Relaxed structures from a DFT study of Zn on Ga's site at the threading screw (c-type) dislocation in GaN (P63mc)

They can include metastable forms and reference structures, such as a clean host or a free molecule. Learned potentials proposed many of the starting structures, and made any amorphous part.

The defect in the dipole's cell (Ga335N336Zn, charge -1), relaxed in r2SCAN:
672
Lattice="17.5781 -19.2567 2.5678 20.6375 19.2567 -2.5087 0 0 10.3674" pbc="T T T"
N 15.382 13.299 -1.392
N 16.967 10.534 -1.338
N 23.313 10.564 -1.304
N 24.896 13.329 -1.291
N 20.139 10.553 -1.242
N 18.546 13.314 -1.188
N 21.721 13.325 -1.159
N 23.292 16.093 -0.988
Ga 13.75 8.702 -0.917
Ga 26.523 8.725 -0.892
N 20.115 16.085 -0.944
Ga 15.346 11.456 -0.8
Ga 15.345 5.951 -0.657
Ga 24.924 5.984 -0.683
Ga 16.941 8.704 -0.683
Ga 23.33 8.727 -0.669
Ga 24.926 11.475 -0.733
Ga 20.135 8.718 -0.598
Ga 18.535 11.462 -0.618
Ga 21.73 11.471 -0.597
Ga 16.93 14.213 -0.572
Ga 18.542 5.964 -0.508
Ga 21.734 5.978 -0.513
Ga 20.124 14.214 -0.458
Ga 23.32 14.221 -0.508
Ga 16.954 3.213 -0.326
Ga 20.146 3.225 -0.277
Ga 23.328 3.242 -0.347
N 4.248 3.24 -0.248
Ga 18.509 16.958 -0.236
Ga 21.699 16.965 -0.221
Ga 12.198 0.462 0.022
Ga 15.386 0.467 -0.006
Ga 18.571 0.47 0.006
Ga 21.743 0.482 0.013
Ga 24.892 0.513 -0.011
N 32.818 3.228 0.003
N 7.494 3.229 0.061
N 9.263 0.387 0.236
Ga 2.63 2.288 0.234
Ga 23.391 -2.261 0.382
Ga 5.826 2.286 0.355
Ga 34.453 2.262 0.385
N 28.248 -3.182 0.483
Ga 13.827 -2.284 0.483
N 9.051 5.95 0.504
N 31.229 5.966 0.47
Ga 26.574 -2.231 0.607
Ga 31.259 2.219 0.62
N 29.582 3.207 0.628
N 10.62 8.704 0.696
N 29.656 8.731 0.732
Ga 24.985 -5.013 0.782
N 8.949 -3.146 0.777
N 10.738 3.214 0.81
Ga 32.869 5.012 0.847
N 7.43 -5.926 0.919
Ga 12.244 -5.024 0.908
Ga 10.634 -2.245 0.939
Ga 9.049 2.385 0.874
Ga 7.393 5.032 0.874
N 28.065 5.964 0.921
N 12.221 5.944 0.973
N 13.792 8.697 1.039
Ga 10.65 -7.773 1.14
Ga 26.569 -7.781 1.08
N 31.38 -3.166 1.136
N 26.486 8.731 1.064
Ga 28.153 -4.997 1.183
Ga 8.986 7.781 1.151
N 15.392 11.44 1.153
N 24.9 11.496 1.223
N 5.813 -3.164 1.317
N 26.491 3.177 1.325
Ga 29.713 5.007 1.301
N 15.371 5.92 1.3
N 24.901 5.957 1.272
N 16.964 8.687 1.271
N 23.313 8.722 1.285
N 18.553 11.466 1.336
Ga 29.741 -7.785 1.444
Ga 9.063 -4.986 1.363
N 13.8 3.137 1.44
Ga 10.582 5.025 1.392
N 18.551 5.933 1.447
N 21.729 5.949 1.441
N 20.138 8.708 1.356
N 21.725 11.481 1.357
N 16.977 14.228 1.382
N 23.309 14.253 1.447
Ga 7.478 -7.773 1.496
N 34.518 -3.169 1.52
Ga 29.736 -2.168 1.501
Ga 12.163 7.789 1.537
Ga 28.115 7.796 1.539
N 20.138 14.237 1.496
N 16.972 3.166 1.632
N 23.331 3.185 1.61
Ga 13.756 10.54 1.646
Ga 31.324 -5.027 1.676
N 7.162 -0.371 1.666
N 28.242 0.359 1.733
N 20.153 3.18 1.679
Ga 26.523 10.563 1.714
N 18.547 16.995 1.717
N 21.712 17.002 1.733
Ga 5.876 -5.032 1.785
N 4.163 -0.391 1.809
Ga 28.128 2.289 1.812
Ga 26.53 5.051 1.804
Ga 15.346 7.784 1.84
Ga 24.931 7.808 1.844
Ga 15.367 13.26 1.839
Ga 7.395 -2.253 1.891
N 1.022 -0.409 1.858
N 32.88 -0.375 1.883
N 36.066 -0.411 1.929
N 15.414 0.395 1.95
Ga 13.751 5.029 1.869
Ga 16.95 10.529 1.892
Ga 23.333 10.559 1.926
Ga 24.928 13.317 1.937
N 12.251 0.29 1.978
N 18.589 0.418 1.962
N 21.775 0.425 1.971
N 24.975 0.415 1.954
Ga 18.544 7.791 1.997
Ga 21.738 7.805 2
Ga 20.138 10.548 1.988
Ga 18.538 13.291 2.042
Ga 32.894 -2.29 2.149
N 29.525 -0.273 2.088
Ga 12.23 2.22 2.056
Ga 16.95 5.042 2.098
Ga 23.339 5.059 2.08
Ga 21.731 13.303 2.07
Ga 4.246 -2.28 2.19
N 2.618 2.351 2.191
Ga 20.147 5.051 2.162
Ga 23.319 16.057 2.239
N 15.399 -16.028 2.308
N 18.61 -16.023 2.253
N 17.017 -2.337 2.279
N 20.21 -2.326 2.262
N 23.415 -2.322 2.342
Ga 8.805 0.344 2.311
Ga 15.382 2.288 2.319
Ga 24.945 2.313 2.275
N 34.442 2.34 2.347
N 5.804 2.38 2.305
Ga 20.122 16.044 2.284
N 13.837 -2.361 2.435
Ga 18.566 2.3 2.397
Ga 21.755 2.309 2.394
N 17.001 -13.289 2.504
N 20.211 -13.285 2.512
N 18.614 -5.071 2.486
N 21.813 -5.062 2.534
N 18.608 -10.549 2.607
N 17.011 -7.813 2.631
N 20.213 -7.807 2.617
N 15.419 -5.08 2.585
N 26.65 -2.34 2.589
Ga 2.597 0.461 2.592
Ga 5.715 0.473 2.587
N 31.226 2.43 2.623
N 13.79 -13.289 2.653
N 23.424 -13.29 2.693
N 15.403 -10.552 2.684
N 21.815 -10.546 2.685
N 25.012 -5.05 2.739
Ga 17.008 -0.453 2.701
Ga 20.187 -0.444 2.703
Ga 23.38 -0.43 2.729
Ga 26.59 -0.424 2.744
Ga 34.471 0.438 2.699
Ga 31.348 0.546 2.676
Ga 37.649 0.451 2.672
Ga 17.011 -16.975 2.805
N 13.812 -7.816 2.795
N 23.414 -7.8 2.756
Ga 13.847 -0.459 2.754
N 8.963 2.27 2.83
N 7.422 5.06 2.828
N 32.847 5.078 2.804
N 25.016 -10.551 2.918
N 12.199 -10.538 2.908
N 12.233 -5.091 2.861
N 10.68 -2.421 2.899
N 26.603 -7.799 3.037
Ga 18.62 -3.2 2.978
Ga 21.81 -3.187 3.014
Ga 4.199 3.212 2.978
Ga 15.413 -14.23 3.125
Ga 18.604 -14.223 3.061
Ga 21.792 -14.22 3.149
N 10.609 -7.772 3.097
N 28.206 -5.064 3.142
Ga 15.446 -3.21 3.067
Ga 10.717 -0.535 3.108
N 9.032 7.767 3.109
Ga 17.014 -11.473 3.237
Ga 20.201 -11.466 3.241
Ga 17.029 -5.961 3.204
Ga 20.212 -5.95 3.182
Ga 25.012 -3.162 3.187
Ga 32.863 3.192 3.224
Ga 15.43 -8.722 3.342
Ga 18.615 -8.713 3.257
Ga 21.799 -8.705 3.323
Ga 23.396 -5.939 3.311
N 9.01 -4.992 3.324
Ga 7.376 3.18 3.273
N 29.633 5.035 3.263
Ga 13.826 -11.474 3.386
Ga 23.384 -11.466 3.404
N 29.787 -7.799 3.401
Ga 13.854 -5.976 3.384
Ga 12.303 -3.241 3.365
N 10.627 4.971 3.354
Ga 24.977 -8.709 3.538
N 7.433 -7.755 3.454
N 29.942 -2.477 3.463
N 12.205 7.753 3.495
N 28.068 7.796 3.496
Ga 12.238 -8.709 3.569
Ga 26.563 -5.946 3.605
N 31.419 -5.09 3.625
N 13.792 10.529 3.602
Ga 10.649 -11.474 3.677
Ga 10.655 -5.936 3.726
N 5.845 -4.981 3.743
Ga 28.206 -3.227 3.697
Ga 8.979 5.927 3.728
Ga 31.287 5.94 3.694
N 26.488 10.564 3.67
N 7.429 -2.172 3.85
N 27.952 2.267 3.771
N 13.796 4.986 3.827
N 26.459 5.048 3.759
N 15.377 7.764 3.796
N 24.895 7.805 3.798
N 16.968 10.534 3.845
N 15.383 13.299 3.79
Ga 9.063 -8.699 3.899
Ga 28.152 -8.71 3.869
Ga 29.636 3.202 3.861
Ga 10.573 8.703 3.923
N 20.139 10.554 3.941
N 23.313 10.564 3.88
N 24.896 13.329 3.893
Ga 29.75 -5.963 4.031
Ga 9.079 -3.167 3.982
N 12.242 2.177 4.001
Ga 10.566 3.139 4.003
N 23.304 5.041 4.033
N 18.553 7.78 3.95
N 21.725 7.796 3.953
Ga 29.702 8.715 3.959
N 18.545 13.316 3.997
N 21.721 13.325 4.025
Ga 7.477 -5.933 4.146
N 32.99 -2.261 4.098
N 4.254 -2.233 4.146
Ga 29.726 -0.704 4.145
N 16.966 5.012 4.052
N 20.139 5.028 4.115
Ga 28.109 5.965 4.149
N 24.871 2.283 4.226
Ga 12.154 5.934 4.2
N 20.113 16.086 4.24
N 23.291 16.094 4.196
N 15.383 2.247 4.273
N 21.726 2.276 4.348
Ga 13.75 8.702 4.267
Ga 26.523 8.725 4.292
Ga 31.391 -3.301 4.388
N 18.558 2.265 4.352
Ga 15.347 11.457 4.384
Ga 5.894 -3.177 4.542
N 2.642 0.501 4.545
N 5.847 0.534 4.519
Ga 15.345 5.951 4.526
Ga 24.923 5.986 4.501
Ga 16.942 8.705 4.501
Ga 23.33 8.727 4.515
Ga 24.926 11.475 4.451
N 31.31 0.422 4.628
N 37.669 0.491 4.626
Ga 26.507 3.255 4.554
Ga 20.135 8.719 4.586
Ga 18.534 11.463 4.566
Ga 21.73 11.471 4.587
Ga 16.929 14.216 4.612
Ga 34.515 -3.223 4.748
N 13.777 -0.508 4.71
N 16.977 -0.49 4.656
N 20.158 -0.482 4.657
N 23.313 -0.478 4.682
N 26.393 -0.485 4.703
N 34.488 0.48 4.654
Ga 13.744 3.201 4.662
Ga 18.542 5.964 4.675
Ga 21.734 5.978 4.67
Ga 20.123 14.215 4.726
Ga 23.32 14.222 4.676
N 17.004 -16.918 4.762
Ga 23.328 3.242 4.837
N 18.601 -3.226 4.934
Ga 7.504 -0.404 4.904
Ga 27.999 0.517 4.908
N 4.247 3.239 4.936
Ga 16.954 3.214 4.858
Ga 20.145 3.225 4.906
Ga 18.507 16.96 4.948
N 18.604 -14.175 5.016
N 15.394 -3.232 5.024
N 21.807 -3.222 4.971
Ga 4.254 -0.45 5.042
Ga 21.698 16.965 4.962
N 15.404 -14.182 5.081
N 21.801 -14.167 5.103
N 20.214 -5.963 5.137
N 25.019 -3.216 5.148
Ga 1.05 -0.461 5.086
Ga 32.875 -0.498 5.095
N 10.464 -0.406 5.089
N 17.006 -11.443 5.191
N 20.209 -11.438 5.194
N 18.611 -8.704 5.211
N 17.007 -5.967 5.159
Ga 36.076 -0.474 5.155
Ga 12.198 0.462 5.206
Ga 15.386 0.467 5.177
Ga 18.57 0.471 5.19
Ga 21.741 0.483 5.199
Ga 24.884 0.513 5.177
N 7.493 3.229 5.245
N 32.801 3.203 5.187
N 13.804 -11.444 5.342
N 15.405 -8.706 5.296
N 21.816 -8.704 5.278
N 13.797 -5.963 5.34
N 23.422 -5.963 5.267
N 12.168 -3.206 5.329
N 23.411 -11.449 5.358
N 9.262 0.387 5.42
Ga 2.628 2.287 5.418
Ga 15.409 -16.064 5.533
Ga 18.597 -16.052 5.481
N 12.2 -8.702 5.526
N 25.017 -8.718 5.495
Ga 17.01 -2.284 5.508
Ga 20.199 -2.278 5.49
Ga 5.825 2.286 5.539
N 10.608 -11.463 5.634
N 26.622 -5.958 5.564
Ga 23.389 -2.262 5.566
Ga 34.448 2.257 5.571
Ga 17.008 -13.305 5.732
Ga 20.192 -13.296 5.741
N 10.592 -5.935 5.686
Ga 18.613 -5.034 5.715
N 28.251 -3.173 5.655
Ga 13.826 -2.284 5.667
N 9.051 5.949 5.688
N 31.227 5.963 5.652
Ga 18.606 -10.545 5.837
N 28.2 -8.727 5.826
Ga 20.206 -7.786 5.847
Ga 15.428 -5.039 5.815
Ga 21.802 -5.026 5.763
Ga 26.572 -2.233 5.798
Ga 31.244 2.204 5.832
N 29.582 3.201 5.808
Ga 13.827 -13.306 5.88
Ga 23.376 -13.301 5.919
Ga 15.422 -10.55 5.914
Ga 21.793 -10.542 5.914
N 9.02 -8.699 5.856
Ga 17.019 -7.792 5.861
N 10.619 8.703 5.88
N 29.656 8.729 5.915
Ga 13.833 -7.793 6.025
Ga 23.393 -7.783 5.984
N 29.795 -5.952 5.988
Ga 24.985 -5.012 5.966
N 8.948 -3.146 5.961
N 10.737 3.213 5.994
Ga 32.862 5.002 6.03
Ga 24.979 -10.551 6.145
Ga 12.237 -10.549 6.135
N 7.43 -5.926 6.103
Ga 12.244 -5.024 6.092
Ga 10.634 -2.245 6.123
Ga 9.049 2.385 6.058
Ga 7.392 5.032 6.058
N 28.065 5.961 6.104
N 12.221 5.944 6.157
N 13.792 8.696 6.223
N 26.486 8.73 6.248
Ga 10.65 -7.773 6.324
Ga 26.57 -7.778 6.264
N 31.394 -3.17 6.314
Ga 8.985 7.78 6.334
N 15.395 11.435 6.337
Ga 28.154 -4.989 6.37
N 24.9 11.496 6.406
Ga 9.063 -4.986 6.546
N 5.813 -3.164 6.501
N 26.49 3.177 6.508
Ga 29.712 5.004 6.487
N 15.371 5.92 6.484
N 24.902 5.957 6.456
N 16.965 8.685 6.455
N 20.138 8.707 6.54
N 23.314 8.722 6.469
N 18.554 11.466 6.52
N 21.726 11.481 6.541
Ga 29.741 -7.783 6.629
N 13.8 3.137 6.623
Ga 10.582 5.025 6.576
N 18.552 5.933 6.63
N 21.73 5.948 6.625
N 16.978 14.228 6.566
N 23.31 14.252 6.631
Ga 7.478 -7.773 6.68
N 34.515 -3.164 6.706
Ga 29.744 -2.192 6.72
Ga 12.163 7.788 6.721
Ga 28.115 7.794 6.723
N 20.139 14.237 6.679
N 7.161 -0.372 6.85
N 16.972 3.165 6.816
N 23.332 3.183 6.794
Ga 13.756 10.539 6.829
Ga 31.329 -5.024 6.866
N 28.26 0.351 6.886
N 20.153 3.179 6.863
Ga 26.523 10.562 6.897
N 18.549 16.995 6.901
N 21.714 17.002 6.917
Ga 5.875 -5.032 6.969
N 1.017 -0.408 7.042
N 4.161 -0.39 6.992
Ga 28.127 2.287 7.007
Ga 26.53 5.05 6.991
Ga 15.346 7.784 7.023
Ga 24.931 7.808 7.028
Ga 15.372 13.254 7.023
Ga 7.395 -2.253 7.074
N 32.835 -0.359 7.072
N 36.054 -0.408 7.113
N 15.414 0.395 7.133
N 18.59 0.418 7.146
N 24.989 0.411 7.14
Ga 13.751 5.028 7.053
Ga 16.951 10.526 7.076
Ga 23.333 10.559 7.109
Ga 24.928 13.316 7.12
N 29.555 -0.271 7.151
N 12.251 0.29 7.161
N 21.778 0.425 7.156
Ga 12.23 2.219 7.24
Ga 18.545 7.79 7.181
Ga 21.739 7.804 7.183
Ga 20.139 10.548 7.171
Ga 18.54 13.291 7.225
Ga 32.889 -2.279 7.337
Ga 16.95 5.042 7.282
Ga 20.147 5.05 7.346
Ga 23.34 5.057 7.264
Ga 21.732 13.302 7.253
N 18.607 -16.024 7.437
Ga 4.246 -2.28 7.374
N 20.21 -2.326 7.446
N 2.617 2.351 7.374
Ga 23.32 16.057 7.422
N 15.393 -16.031 7.491
N 17.017 -2.337 7.463
N 23.414 -2.323 7.525
Ga 8.804 0.343 7.494
Ga 15.382 2.288 7.502
Ga 24.947 2.309 7.46
N 34.436 2.344 7.53
N 5.803 2.379 7.489
Ga 20.124 16.043 7.467
N 13.837 -2.361 7.618
Ga 18.566 2.3 7.581
Ga 21.756 2.308 7.578
N 16.998 -13.291 7.687
N 20.21 -13.285 7.696
N 18.613 -5.071 7.669
N 21.812 -5.063 7.718
N 13.785 -13.296 7.837
N 18.607 -10.55 7.791
N 17.01 -7.814 7.814
N 20.212 -7.807 7.801
N 15.419 -5.081 7.769
N 26.649 -2.343 7.774
Ga 2.595 0.461 7.776
Ga 5.714 0.473 7.77
N 31.211 2.421 7.82
N 23.423 -13.29 7.877
N 15.401 -10.555 7.868
N 21.814 -10.547 7.869
N 23.413 -7.801 7.94
N 25.009 -5.051 7.922
Ga 13.847 -0.459 7.938
Ga 17.009 -0.453 7.884
Ga 20.19 -0.444 7.887
Ga 23.387 -0.43 7.913
Ga 26.619 -0.427 7.948
Ga 34.449 0.441 7.879
Ga 31.27 0.528 7.934
Ga 37.642 0.452 7.855
Ga 17.008 -16.976 7.989
N 13.812 -7.817 7.979
N 12.233 -5.091 8.044
N 8.963 2.27 8.014
N 7.421 5.059 8.012
N 32.844 5.075 7.985
N 25.015 -10.553 8.101
N 12.198 -10.54 8.092
N 10.68 -2.422 8.083
Ga 18.603 -14.223 8.245
N 26.6 -7.803 8.22
Ga 18.62 -3.201 8.162
Ga 21.81 -3.187 8.198
Ga 4.198 3.212 8.162
Ga 15.411 -14.233 8.31
Ga 21.791 -14.221 8.332
N 10.609 -7.772 8.281
N 28.195 -5.073 8.327
Ga 15.446 -3.211 8.251
Ga 10.717 -0.535 8.292
N 9.031 7.766 8.293
Ga 17.013 -11.475 8.421
Ga 20.2 -11.466 8.425
Ga 18.614 -8.713 8.441
Ga 17.029 -5.962 8.388
Ga 20.211 -5.95 8.366
Ga 25.013 -3.163 8.371
Ga 32.854 3.187 8.41
N 29.632 5.038 8.448
Ga 15.429 -8.724 8.525
Ga 21.798 -8.706 8.507
Ga 23.395 -5.939 8.494
N 9.011 -4.992 8.508
Ga 12.303 -3.241 8.549
Ga 7.375 3.179 8.457
N 10.627 4.971 8.538
Ga 13.823 -11.478 8.57
Ga 23.383 -11.468 8.587
N 7.434 -7.755 8.638
N 29.786 -7.801 8.585
Ga 13.854 -5.976 8.567
N 29.938 -2.552 8.613
Ga 24.975 -8.711 8.722
N 12.205 7.752 8.679
N 28.068 7.796 8.68
Ga 12.238 -8.71 8.753
Ga 26.559 -5.951 8.789
N 31.429 -5.104 8.813
N 13.792 10.528 8.785
Ga 10.648 -11.476 8.861
Ga 10.655 -5.937 8.91
N 5.845 -4.981 8.927
Ga 28.21 -3.227 8.888
N 26.458 5.045 8.945
Ga 8.979 5.927 8.912
Ga 31.286 5.939 8.878
N 26.488 10.564 8.853
N 7.429 -2.173 9.033
N 27.954 2.259 8.95
Ga 29.624 3.202 9.047
N 13.796 4.986 9.011
N 15.377 7.763 8.979
N 24.895 7.805 8.982
Ga 9.063 -8.7 9.083
Ga 28.151 -8.711 9.052
N 18.553 7.779 9.134
N 21.725 7.796 9.136
Ga 10.573 8.702 9.107
Ga 29.702 8.715 9.142
Ga 29.749 -5.961 9.21
Ga 9.079 -3.167 9.165
N 12.242 2.177 9.185
Ga 10.565 3.139 9.186
N 16.966 5.012 9.236
N 23.303 5.04 9.217
Ga 7.478 -5.933 9.33
N 32.987 -2.254 9.286
N 4.255 -2.233 9.329
N 20.139 5.028 9.299
Ga 28.108 5.965 9.333
Zn 29.796 -0.79 9.394
N 24.87 2.282 9.41
Ga 12.154 5.934 9.384
N 15.383 2.247 9.456
N 18.558 2.265 9.535
N 21.726 2.276 9.532
Ga 31.387 -3.305 9.565
Ga 5.895 -3.177 9.725
N 2.645 0.501 9.728
N 5.849 0.534 9.703
Ga 26.514 3.243 9.735
N 16.978 -0.49 9.839
N 20.159 -0.482 9.841
N 34.513 0.488 9.831
N 37.678 0.492 9.809
Ga 13.744 3.2 9.846
N 17.001 -16.917 9.946
Ga 34.514 -3.221 9.929
N 13.777 -0.508 9.894
N 23.316 -0.478 9.865
N 26.406 -0.482 9.905
N 31.357 0.491 9.888
N 18.602 -3.226 10.118
Ga 7.505 -0.404 10.088
Ga 28.084 0.443 10.084
N 18.603 -14.176 10.199
N 15.394 -3.232 10.208
N 21.808 -3.221 10.155
Ga 4.256 -0.45 10.226
N 15.402 -14.182 10.265
N 21.8 -14.167 10.286
N 17.007 -5.967 10.342
N 20.214 -5.963 10.321
N 25.02 -3.219 10.332
Ga 1.055 -0.461 10.269
Ga 32.897 -0.481 10.277
Ga 36.087 -0.473 10.336
N 10.465 -0.406 10.273
N 17.006 -11.444 10.375
N 20.208 -11.439 10.378
N 18.611 -8.704 10.394
N 13.803 -11.445 10.525
N 23.41 -11.45 10.542
N 15.405 -8.706 10.48
N 21.816 -8.704 10.462
N 13.797 -5.963 10.524
N 23.421 -5.963 10.451
N 12.168 -3.206 10.512
Ga 15.405 -16.064 10.718
Ga 18.595 -16.052 10.665
N 12.2 -8.702 10.709
N 25.016 -8.719 10.679
N 26.619 -5.962 10.749
Ga 17.01 -2.284 10.692
Ga 20.2 -2.278 10.673
N 10.608 -11.463 10.818
Ga 17.007 -13.306 10.916
Ga 20.191 -13.297 10.925
N 10.592 -5.935 10.87
Ga 18.614 -5.034 10.899
Ga 21.802 -5.026 10.946
Ga 18.606 -10.546 11.02
N 9.021 -8.699 11.039
N 28.199 -8.729 11.01
Ga 17.019 -7.793 11.044
Ga 20.206 -7.786 11.031
Ga 15.428 -5.039 10.999
Ga 13.824 -13.308 11.063
Ga 23.375 -13.302 11.103
Ga 15.421 -10.551 11.097
Ga 21.793 -10.542 11.098
Ga 13.833 -7.793 11.209
Ga 23.393 -7.783 11.168
N 29.794 -5.956 11.168
Ga 24.979 -10.552 11.329
Ga 12.237 -10.549 11.318
